Calculated properties

Calculations on the band of the bend of CH bonded to two C and Ru (mixed with the C-C stretch of CH bonded to two C and Ru; the 2nd highest in wavenumber of 3 such; 3 modes per cell) at the reacting site before the step O-Ru(EtCp)* + N2H4 → O-Ru(NHNH2)* + EtCpH (earlier: Ru(EtCp)(dmpd) binds at O-H and loses dmpd as Hdmpd; dmpd = 2,4-dimethylpentadienyl) on hydroxylated (101) face of α-cristobalite SiO2 with 4.9 OH nm⁻² present as single silanols (1.6 nm² surface cell) with r2SCAN+rVV10 (remark: not checked against measurements) yield an out-of-plane IR intensity per cell of 49 km/mol.